AMSET without the carriers' screening of phonons (r²SCAN's bands fitted to HSE06's, with spin-orbit coupling) run on PbZrO4 (P2/c), temperature: 900, bands: hse06, carriers: electrons, doping: 19 finished: S (AMSET, n_e = 10¹⁹ cm⁻³, T = 900 K) = -421 uV/K, maximum n-type power factor at 900 K (AMSET) = 5.6 μW/(cm K²), maximum n-type power factor along the best axis at 900 K (AMSET) = 7.8 μW/(cm K²), AMSET peak σS² along the most favourable axis divided by σS² along the least favourable axis at equal n-type doping and 900 K = 3.9, ZT at optimal n-type doping (T = 900 K, assumed κ_L) = 0.38